Calculated properties

HSE06//r2SCAN+rVV10 gives the reaction H2S(g) → S(surface) + H2(g) on Ge(100) slab with S surface coverage of 9.4 atoms per square nanometre, built from the bare p(2×2) surface with buckled dimers (1.28 nm² surface cell) (remark: r2SCAN+rVV10 missed its lab check on metals; a rebuilt layer, which a real surface needn't reach) a cumulative average reaction energy up to this coverage, starting from zero of -0.58 eV.
r2SCAN+rVV10 predicts that the reaction 1/2 F2(g) → F(surface) on Ir(111)-O(2×2) at θ_O = 1/4 ML in fcc sites, after 15.7 nm⁻² of F adsorb (1.02 nm² surface cell) (remark: this method missed its lab check; a rebuilt layer, which a real surface needn't reach) has a cumulative average reaction energy up to this coverage, starting from zero of -2.21 eV and an average reaction energy from 11.8 per nm² to this coverage of -1.92 eV.
rev-vdW-DF2//r2SCAN+rVV10 predicts that the reaction H(surface) + 1/2 Cl2(g) → Cl(surface) + 1/2 H2(g) on diamond(111), with one H on each top C atom, after replacing 9.1 H per nm² by Cl (0.88 nm² surface cell) (remark: r2SCAN+rVV10 missed its lab check on metals) has a cumulative average reaction energy up to this coverage, starting from zero of 0.31 eV.
rev-vdW-DF2//r2SCAN+rVV10 predicts that the reaction OH(surface) + 1/2 Cl2(g) → Cl(surface) + 1/2 O2(g) + 1/2 H2(g) on α-quartz SiO2(10-10) with 7.6 vicinal silanols per nm², after replacing 0.8 OH per nm² by Cl (1.31 nm² surface cell) (remark: not checked against measurements) has a cumulative average reaction energy up to this coverage, starting from zero of 2.06 eV.
HSE06//r2SCAN+rVV10 predicts that the reaction F(g) → F(surface) on Si(111):F with one F on every top-layer Si atom, plus 5.2 adsorbed F per nm² (1.15 nm² surface cell) (remark: r2SCAN+rVV10 missed its lab check on metals; a rebuilt layer, which a real surface needn't reach) has a cumulative average reaction energy up to this coverage, starting from zero of -4.52 eV.
r2SCAN+rVV10 gives the reaction O(surface) + 1/2 S2(g) → S(surface) + 1/2 O2(g) on initially bare α-Al2O3(0001), after replacing 10.2 O per nm² by S (1.37 nm² cell) (remark: not checked against measurements; a rebuilt layer, which a real surface needn't reach) a cumulative average reaction energy up to this coverage, starting from zero of 2.50 eV.
rev-vdW-DF2//r2SCAN+rVV10 gives the reaction 1/2 N2(g) → N(surface) on N adsorbed on clean RuAl(110), coverage 12.0 nm⁻² (1.00 nm² surface cell) (remark: r2SCAN+rVV10 missed its lab check; a rebuilt layer, which a real surface needn't reach; r2SCAN+rVV10's magnetism here may be an artefact) an average reaction energy from 8.0 per nm² to this coverage of -0.54 eV.
r2SCAN+rVV10 gives the reaction HCl(g) → Cl(surface) + 1/2 H2(g) on (100) surface of Si₀.₅Ge₀.₅, reconstructed p(2×2) with buckled dimers and initially bare, after adsorbing 4.9 Cl per square nanometre (1.23 nm² surface cell) (remark: this method missed its lab check on metals; one random arrangement of the alloy) a cumulative average reaction energy up to this coverage, starting from zero of -1.58 eV.
rev-vdW-DF2//r2SCAN+rVV10 predicts that the reaction HBr(g) → Br(surface) + 1/2 H2(g) on Br adsorbed on clean GaAs(110), coverage 3.0 nm⁻² (1.35 nm² surface cell) (remark: r2SCAN+rVV10 missed its lab check on metals; a rebuilt layer, which a real surface needn't reach) has a cumulative average reaction energy up to this coverage, starting from zero of -1.14 eV.
RPBE//r2SCAN+rVV10 gives the reaction O(surface) + 2 HF(g) → 2 F(surface) + H2O(g) on initially bare tetragonal SrTiO3(001), TiO2-ended, after replacing 2.5 O per nm² by 2 F each (1.21 nm² cell) (remark: not checked against measurements) a cumulative average reaction energy up to this coverage, starting from zero of -2.10 eV and an average reaction energy from 0.8 per nm² to this coverage of -2.06 eV.
RPBE//r2SCAN+rVV10 gives the reaction HBr(g) → HBr(surface, split or whole) on initially bare GaN(10-10), after adsorbing 6.1 HBr per nm² (0.99 nm² cell) (remark: not checked against measurements) a cumulative average reaction energy up to this coverage, starting from zero of -2.18 eV and an average reaction energy from 4.1 per nm² to this coverage of -1.29 eV.
rev-vdW-DF2//r2SCAN+rVV10 gives the reaction OH(surface) + HF(g) → F(surface) + H2O(g) on hydroxylated m-ZrO₂(001) [7.5 bridging OH nm⁻², 0.9 OH nm⁻² → F] (1.07 nm² surface cell) (remark: not checked against measurements) a cumulative average reaction energy up to this coverage, starting from zero of -0.46 eV.
RPBE//r2SCAN+rVV10 gives the reaction N(surface) + 3/2 F2(g) → 3 F(surface) + 1/2 N2(g) on initially bare ZrN(100) after substitution of 9.5 N per nm², each by 3 F (0.84 nm² surface cell) (remark: not checked against measurements; a rebuilt layer, which a real surface needn't reach; its electronic state is in doubt) a cumulative average reaction energy up to this coverage, starting from zero of -10.42 eV.
RPBE//r2SCAN+rVV10 predicts that the reaction O(surface) + 2 HF(g) → 2 F(surface) + H2O(g) on fluorinated anatase TiO₂ (001) surface bearing 4.7 terminal F/nm², after 1.6 O/nm² were each substituted by 2 F (1.28 nm² surface cell) (remark: not checked against measurements; a rebuilt layer, which a real surface needn't reach) has a cumulative average reaction energy up to this coverage, starting from zero of -0.78 eV and an average reaction energy from 0.8 per nm² to this coverage of -0.71 eV.
r2SCAN+rVV10 gives the reaction Cl(g) → Cl(surface) on CoSi₂(111) with Si–Co–Si trilayer termination and 12.8 Cl atoms nm⁻² adsorbed on the initially clean surface (1.10 nm² surface cell) (remark: not checked against measurements; a rebuilt layer, which a real surface needn't reach) a cumulative average reaction energy up to this coverage, starting from zero of -3.20 eV.
rev-vdW-DF2//r2SCAN+rVV10 predicts that the reaction 1/2 F2(g) → F(surface) on W(100) surface carrying 1.3 adsorbed fluorine atoms per nm², with no termination before adsorption (0.80 nm² surface cell) (remark: r2SCAN+rVV10 missed its lab check; r2SCAN+rVV10's magnetism here may be an artefact) has a cumulative average reaction energy up to this coverage, starting from zero of -4.44 eV.
rev-vdW-DF2//r2SCAN+rVV10 predicts that the reaction I(g) → I(surface) on initially bare Ru(10-10), after adsorbing 2.2 I per nm² (0.92 nm² cell) (remark: r2SCAN+rVV10 missed its lab check; r2SCAN+rVV10's magnetism here may be an artefact) has a cumulative average reaction energy up to this coverage, starting from zero of -3.56 eV.
rev-vdW-DF2//r2SCAN+rVV10 gives the reaction HF(g) → HF(surface, split or whole) on initially bare hexagonal La₂O₃(0001) after adsorption of 0.8 HF per nm² (1.20 nm² surface cell) (remark: not checked against measurements; a rebuilt layer, which a real surface needn't reach) a cumulative average reaction energy up to this coverage, starting from zero of -1.51 eV.
RPBE//r2SCAN+rVV10 predicts that the reaction H2S(g) → S(surface) + H2(g) on initially bare Au(100), after adsorbing 17.8 S per nm² (1.34 nm² cell) (remark: r2SCAN+rVV10 missed its lab check; a rebuilt layer, which a real surface needn't reach) has a cumulative average reaction energy up to this coverage, starting from zero of 0.17 eV.
HSE06//r2SCAN+rVV10 gives the reaction 1/2 Cl2(g) → Cl(surface) on initially bare 4H-SiC(11-20), after adsorbing 18.6 Cl per nm² (1.07 nm² cell) (remark: r2SCAN+rVV10 missed its lab check on metals; a rebuilt layer, which a real surface needn't reach) a cumulative average reaction energy up to this coverage, starting from zero of -1.33 eV and an average reaction energy from 14.9 per nm² to this coverage of 0.11 eV.
rev-vdW-DF2//r2SCAN+rVV10 gives the reaction HBr(g) → Br(surface) + 1/2 H2(g) on Rh(111) surface carrying 5.4 adsorbed bromine atoms per nm², with no termination before adsorption (0.75 nm² surface cell) (remark: r2SCAN+rVV10 missed its lab check; r2SCAN+rVV10's magnetism here may be an artefact) a cumulative average reaction energy up to this coverage, starting from zero of -1.64 eV.
RPBE//r2SCAN+rVV10 gives the reaction HF(g) → F(surface) + 1/2 H2(g) on initially bare Cu(100), after adsorbing 11.8 F per nm² (1.01 nm² cell) (remark: r2SCAN+rVV10 missed its lab check; a rebuilt layer, which a real surface needn't reach) a cumulative average reaction energy up to this coverage, starting from zero of 0.31 eV.
RPBE//r2SCAN+rVV10 predicts that the reaction O(surface) + 2 HF(g) → 2 F(surface) + H2O(g) on initially bare rutile-phase GeO₂(110) with O replaced by F (2 F per O) at an areal density of 1.9 O nm⁻² (1.07 nm² surface cell) (remark: not checked against measurements; sensitive to the slab's thickness) has a cumulative average reaction energy up to this coverage, starting from zero of -1.01 eV and an average reaction energy from 0.9 per nm² to this coverage of -1.00 eV.